DFT results

Compound	Case	Theory	Remark	Mean energy of the lowest majority-spin Ce f level in the conduction band (above the valence band edge) [eV]	Bottom of the lowest majority-spin Ce f level in the conduction band (above the valence band edge) [eV]	Top of the lowest majority-spin Ce f level in the conduction band (above the valence band edge) [eV]	Filling of the lowest majority-spin Ce f level in the conduction band [%]	Share on Ce of the lowest majority-spin Ce f level in the conduction band [%]
Ce-doped MgZnO₂ (Pmc2₁), 6.25% Ce_Mg, 1.3×10²¹ cm⁻³	non-SOC calculation, ordered alloy host at its undoped r2SCAN lattice constants, periodic neutral impurity array	LAK on r²SCAN geometries	not checked against measurements	3.25	3.25	3.25	100	99